D022 vanadium trialuminide (space group No. 139), substitutional Cd impurity at the vanadium site, site fraction 1/9 by PET-OMAD-S (machine-learned potential) -> energy of substitution 2.16 eV
Ta2Pt9Ag (space group No. 123), neutral Pt vacancy (site 3 of 4), pure-element reservoirs, 24-atom supercell by HSE06 (remark: doubtful: it includes the strain energy of another functional's geometry) -> defect formation energy 2.22 eV
LiSrBi (space group P4/nmm), (100) surface, 12.0 Å film by PBEsol -> surface energy per unit area 0.74 J/m2
Zr4Rh4In3Ga (space group No. 44) by LAK -> electronic DOS in a window of about ±0.4 eV centered on the Fermi energy 0.653 states/eV per atom
Ruddlesden–Popper Sr3Ti2O7, substitutional Mo impurity at the Sr site (12-fold site), site fraction 1/12 by r²SCAN -> net μ_spin per cell 4 Bohr magnetons
Ni2Cu (space group No. 141), (001) surface plane, t_film = 10.5 Å by vdW-DF2 (remark: doubtful: it includes the strain energy of another functional's geometry) -> surface energy per unit area 1.59 J/m2
ScZr5Rh6 (space group No. 65), (010) surface plane, t_film = 20.7 Å by HSEsol -> calculated Eg 0.00 eV
Rh2NiAl4 (space group No. 166), (0001) surface plane, t_film = 13.3 Å by PBEsol -> workfunction 4.31 eV